| Crystal | Case | Theory | Remark | log10 of the net rate per site in s⁻¹ at 250 °C, for this reaction in the absence of competing ones | log10 of the net rate per site in s⁻¹ at 400 °C, for this reaction in the absence of competing ones | log10 of the net rate per site in s⁻¹ at 550 °C, for this reaction in the absence of competing ones |
|---|---|---|---|---|---|---|
| amorphous SiO2 film surface with an areal OH density of 4.1/nm² | reaction O-H* + MoF6 → O-MoF5* + HF at a full inhibitor layer of trimethoxy(propyl)silane (bound by Si(nPr)(OMe)3 + H* → SiC5H13O2* + CH4O; 2.8 per nm²), supercell area 1.45 nm², p_gas = 10 Pa | transition-state theory on optB88-vdW//r²SCAN+rVV10 | not checked against measurements; one patch of a glass that a learned potential made; the slab has a lower form; with estimated vibrations | -19.0 | -14.6 | -11.7 |